Calculated properties

| Formula | Symmetry | Method | Result |
|---|---|---|---|
| BaPt6B3 | P1 | r2SCAN | N_5d(E_F) of Ba in states/(eV·Ba atom) 0.22; N_5d(E_F) of Pt in states/(eV·Pt atom) 0.21; N_2p(E_F) of B in states/(eV·B atom) 0.19 |
| Co2PdP | Cmcm | r2SCAN | N_3d(E_F) of Co in states/(eV·Co atom) 0.63; N_4d(E_F) of Pd in states/(eV·Pd atom) 0.19; N_3p(E_F) of P in states/(eV·P atom) 0.18 |
| monoclinic Hf₄NiAuP₂ | Pm, no. 6 | r2SCAN | N_5d(E_F) of Hf in states/(eV·Hf atom) 0.77; N_3d(E_F) of Ni in states/(eV·Ni atom) 0.62; N_5d(E_F) of Au in states/(eV·Au atom) 0.14; N_3p(E_F) of P in states/(eV·P atom) 0.070 |
| orthorhombic Ba₄PdSi₃ | Pmm2, no. 25 | r2SCAN | N_5d(E_F) of Ba in states/(eV·Ba atom) 0.55; N_4d(E_F) of Pd in states/(eV·Pd atom) 0.18; N_3p(E_F) of Si in states/(eV·Si atom) 0.22 |
| Yb8Tl3 | P-1 | r2SCAN | N_5d(E_F) of Yb in states/(eV·Yb atom) 0.39; N_4f(E_F) of Yb in states/(eV·Yb atom) 0.60; N_6s(E_F) of Tl in states/(eV·Tl atom) 0.011; N_6p(E_F) of Tl in states/(eV·Tl atom) 0.32 |
| cubic ScNi₄Al | F-43m, no. 216 | r2SCAN | N_3d(E_F) of Sc in states/(eV·Sc atom) 0.36; N_3d(E_F) of Ni in states/(eV·Ni atom) 0.76; N_3p(E_F) of Al in states/(eV·Al atom) 0.47 |
| Y6Bi3As2Te | C2/m | r2SCAN+rVV10 | N_4d(E_F) of Y in states/(eV·Y atom) 0.32; N_6s(E_F) of Bi in states/(eV·Bi atom) 0.001; N_6p(E_F) of Bi in states/(eV·Bi atom) 0.075; N_4s(E_F) of As in states/(eV·As atom) 0.002; N_4p(E_F) of As in states/(eV·As atom) 0.044; N_5s(E_F) of Te in states/(eV·Te atom) 0.002 |
| orthorhombic Sc₃HfPt₄ | Pmmm, no. 47 | r2SCAN | N_3d(E_F) of Sc in states/(eV·Sc atom) 0.62; N_5d(E_F) of Hf in states/(eV·Hf atom) 0.68; N_5d(E_F) of Pt in states/(eV·Pt atom) 0.25 |